DFT results

We ran RPBE on r2SCAN geometries on the recoil ejection of Br from the surface of initially bare amorphous HfO2, then modified (added HBr: 0.8 per nm²) (kick along the outward normal to the Br atom, which has 1 Br-Hf bond to the surface and is outermost, 1.19 nm² cell at 0 K) (remark: not checked against measurements; a learned potential made the glass) and found that its frozen-geometry removal energy E_rem of neutral Br is 4.55 eV.